β-Ga$_2$O$_3$ (space group C2/m) doped with 6.3×10²⁰ cm⁻³ Ti substituting for 1.67% of the Ga (neutral dopant in a periodic supercell, site coordinated by 6 O, undoped r2SCAN lattice parameters, without SOC) was studied in TASK on r²SCAN geometries (remark: not checked against measurements), where its band centre of the lowest spin-minority Ti d band within the conduction band, measured from the valence band maximum equals 6.04 eV, its lowest minority-spin conduction-band Ti d level, bottom relative to E$_{VBM}$ equals 5.93 eV, its E$_{top}$ − E$_{VBM}$ of the lowest minority-spin Ti d resonance in the conduction band equals 6.21 eV, its filling fraction of the lowest-lying minority-spin Ti d state in the conduction band equals 0.0 % and its localization on Ti of the lowest minority-spin Ti d level in the CB equals 75 %.